ZrV2N (P4/nmm) by r2SCAN => V/N 13.1 Å3/atom